Simulation summary

reaction Si3H8* → SiH3SiHSiH3* + H* on Si-terminated CoSi2(111) precovered with 2.7 Me-amd per nm², 1.49 nm² cell, Me-amd: N,N'-dimethylacetamidinate by harmonic transition-state theory on rev-vdW-DF2 (remark: this method missed its lab check on clean surfaces' barriers; the layer has a lower arrangement that the search missed; the surface itself rearranges; the layer rearranges into a higher form than its reference, and a lower one may exist) -> 200 °C forward rate constant, log10(k/s⁻¹) 5.9, 300 °C forward rate constant, log10(k/s⁻¹) 7.0, 400 °C forward rate constant, log10(k/s⁻¹) 7.8, log10 of the reactive sticking probability at 300 °C, assuming no blocking by the layer -5.7
surface reaction Hf(NH2)Br3(ads) → Hf(HBr)(NH)Br2(ads) on HfN(100) with Hf/N termination by harmonic transition-state theory on optB88-vdW//rev-vdW-DF2 (remark: the same calculation in rev-vdW-DF2 missed its lab check on barriers) -> 200 °C forward rate constant, log10(k/s⁻¹) -16.7, 300 °C forward rate constant, log10(k/s⁻¹) -11.2, 400 °C forward rate constant, log10(k/s⁻¹) -7.3, common logarithm of the rate constant of the back reaction in s⁻¹ at 300 °C 11.0
the reaction MoH2Cp2* → MoH2(cyclo[CCHCHCHCH])(Cp)* + H* on Mo(321) precovered with 10.8 O per nm², 1.67 nm² cell by harmonic transition-state theory on RPBE//rev-vdW-DF2 (remark: an adsorbate's ring lies on the surface, and has nearly left its metal; an adsorbed state may be short-lived; it may split as it lands; the barrier may be too low, as DFT didn't follow the whole path; the path may rise further; only an estimate, as no saddle converged; may be too fast, as any rise to the separated fragments isn't counted; the reactant is unbound in this method, so this means little) -> 200 °C forward rate constant, log10(k/s⁻¹) 9.7, 300 °C forward rate constant, log10(k/s⁻¹) 10.2, 400 °C forward rate constant, log10(k/s⁻¹) 10.5
MoO2Cl2(a) → MoOCl2(a) + O(a) on Si-terminated t-MoSi2(112) predosed to a coverage of 7.3 H atoms/nm², periodic surface cell of 1.24 square nanometres by harmonic transition-state theory on rev-vdW-DF2 (remark: this method missed its lab check on clean surfaces' barriers; the surface itself rearranges; the layer rearranges into a higher form than its reference, and a lower one may exist; an adsorbed state may be short-lived; it may split as it lands; may be too fast, as any rise to the separated fragments isn't counted) -> 200 °C forward rate constant, log10(k/s⁻¹) 5.9, 300 °C forward rate constant, log10(k/s⁻¹) 7.2, 400 °C forward rate constant, log10(k/s⁻¹) 8.1
dissociation of Al(acac)(CH3)2* into Al(CH3)2* and acac* on Al/Ru-terminated RuAl(110), acac: acetylacetonate by harmonic transition-state theory on r2SCAN+rVV10//rev-vdW-DF2 (remark: the same calculation in rev-vdW-DF2 missed its lab check on barriers; the slab's lower magnetic state isn't used) -> 200 °C forward rate constant, log10(k/s⁻¹) -0.4, 300 °C forward rate constant, log10(k/s⁻¹) 2.0, 400 °C forward rate constant, log10(k/s⁻¹) 3.7, log10(k_rev/s⁻¹) at 300 °C, per site at unit coverages 6.2, log10 of the reactive sticking probability at 300 °C 0.0
reaction Ni(NO)* → Ni* + NO* on Ni/Si-terminated NiSi(010) (axes b < a < c) by harmonic transition-state theory on optB88-vdW//rev-vdW-DF2 (remark: the same calculation in rev-vdW-DF2 missed its lab check on barriers) -> 200 °C forward rate constant, log10(k/s⁻¹) 8.1, 300 °C forward rate constant, log10(k/s⁻¹) 8.9, 400 °C forward rate constant, log10(k/s⁻¹) 9.5, log10(k_rev/s⁻¹) at 300 °C, per site at unit coverages 4.5
surface reaction HCOOH(ads) → COOH(ads) + H(ads) on Cp-covered Ir(211) (1.6 Cp nm⁻²), periodic surface cell of 1.82 square nanometres by harmonic transition-state theory on optB88-vdW//rev-vdW-DF2 (remark: the same calculation in rev-vdW-DF2 missed its lab check on clean surfaces' barriers) -> 200 °C forward rate constant, log10(k/s⁻¹) 10.7, 300 °C forward rate constant, log10(k/s⁻¹) 11.0, 400 °C forward rate constant, log10(k/s⁻¹) 11.2, log10(k_rev/s⁻¹) at 300 °C, per site at unit coverages 1.6
the reaction TiCpCl3* + SiH3* → TiCpCl2* + SiH3Cl* on Si-terminated C49-TiSi2(021) (axes a < c < b) by harmonic transition-state theory on RPBE//rev-vdW-DF2 (remark: an adsorbed state has a lower form, perhaps behind a barrier; a lower minimum lies just before the saddle; only an estimate, as no saddle converged) -> log10(kf/s⁻¹) at 200 °C, per site at unit coverages -1.1, log10(kf/s⁻¹) at 300 °C, per site at unit coverages 1.4, log10(kf/s⁻¹) at 400 °C, per site at unit coverages 3.1
CHC(O)CHCO(a) → CC(O)CHCO(a) + H(a) on the Rh(100) facet by harmonic transition-state theory on RPBE//rev-vdW-DF2 -> 200 °C forward rate constant, log10(k/s⁻¹) 9.3, 300 °C forward rate constant, log10(k/s⁻¹) 10.1, 400 °C forward rate constant, log10(k/s⁻¹) 10.7, log10(k_rev/s⁻¹) at 300 °C, per site at unit coverages 7.1
reaction iPr-dad* + O* → CH3CH(CH3)NCHCHNC(CH3)CH3* + OH* on Ni(111), iPr-dad: 1,4-diisopropyl-1,4-diazabutadiene by harmonic transition-state theory on rev-vdW-DF2 (remark: this method missed its lab check on barriers) -> log10(kf/s⁻¹) at 200 °C, per site at unit coverages 3.9, log10(kf/s⁻¹) at 300 °C, per site at unit coverages 5.6, log10(kf/s⁻¹) at 400 °C, per site at unit coverages 6.8, log10(k_rev/s⁻¹) at 300 °C, per site at unit coverages 4.6
the reaction AlH(Me-amd)* → Al(Me-amd)* + H* on Al/Cu-terminated θ-CuAl2(101), Me-amd: N,N'-dimethylacetamidinate by harmonic transition-state theory on r2SCAN+rVV10//rev-vdW-DF2 (remark: the same calculation in rev-vdW-DF2 missed its lab check on barriers) -> 200 °C forward rate constant, log10(k/s⁻¹) 11.9, 300 °C forward rate constant, log10(k/s⁻¹) 12.0, 400 °C forward rate constant, log10(k/s⁻¹) 12.1, log10(k_rev/s⁻¹) at 300 °C, per site at unit coverages 9.6
reaction C2* → 2 C* on Al-terminated D023-ZrAl3(110) by harmonic transition-state theory on optB88-vdW//rev-vdW-DF2 (remark: the same calculation in rev-vdW-DF2 missed its lab check on barriers) -> 200 °C forward rate constant, log10(k/s⁻¹) -3.0, 300 °C forward rate constant, log10(k/s⁻¹) -0.2, 400 °C forward rate constant, log10(k/s⁻¹) 1.7, log10(k_rev/s⁻¹) at 300 °C, per site at unit coverages 1.2
P(CH3)3* → P(CH3)2* + CH3* on the Al/Cu-terminated η2-CuAl(001) surface, indexed with b < c < a by harmonic transition-state theory on r2SCAN+rVV10//rev-vdW-DF2 (remark: the same calculation in rev-vdW-DF2 missed its lab check on barriers) -> 200 °C forward rate constant, log10(k/s⁻¹) -6.8, 300 °C forward rate constant, log10(k/s⁻¹) -3.2, 400 °C forward rate constant, log10(k/s⁻¹) -0.7, log10(k_rev/s⁻¹) at 300 °C, per site at unit coverages -8.3, log10 of the reactive sticking probability at 300 °C -6.8
the reaction Al(iPr-amd)(CH3)2* → Al(CH3)2* + iPr-amd* on Al-terminated NiAl(100), iPr-amd: N,N'-diisopropylacetamidinate by harmonic transition-state theory on r2SCAN+rVV10//rev-vdW-DF2 (remark: the same calculation in rev-vdW-DF2 missed its lab check on barriers) -> 200 °C forward rate constant, log10(k/s⁻¹) 6.5, 300 °C forward rate constant, log10(k/s⁻¹) 7.8, 400 °C forward rate constant, log10(k/s⁻¹) 8.6, log10(k_rev/s⁻¹) at 300 °C, per site at unit coverages 1.8, log10 of the reactive sticking probability at 300 °C 0.0
the reaction SiBr2Cl* → SiBrCl* + Br* on Si-terminated Mo5Si3(110) by harmonic transition-state theory on r2SCAN+rVV10//rev-vdW-DF2 (remark: the same calculation in rev-vdW-DF2 missed its lab check on barriers; the saddle has no imaginary mode on a rigid slab; the saddle is mainly another motion than the bond's breaking) -> 200 °C forward rate constant, log10(k/s⁻¹) 10.3, 300 °C forward rate constant, log10(k/s⁻¹) 10.7, 400 °C forward rate constant, log10(k/s⁻¹) 11.0, log10(k_rev/s⁻¹) at 300 °C, per site at unit coverages 1.1
the reaction O3* → O2* + O* on Ru(10-15) precovered with 1.2 dmpd per nm², 1.69 nm² cell, dmpd: 2,4-dimethylpentadienyl by harmonic transition-state theory on optB88-vdW//rev-vdW-DF2 (remark: the same calculation in rev-vdW-DF2 missed its lab check on clean surfaces' barriers; an adsorbed state may be short-lived; it may split as it lands; no saddle was found on the path) -> 200 °C forward rate constant, log10(k/s⁻¹) 13.0, 300 °C forward rate constant, log10(k/s⁻¹) 13.1, 400 °C forward rate constant, log10(k/s⁻¹) 13.1, log10(k_rev/s⁻¹) at 300 °C, per site at unit coverages -15.6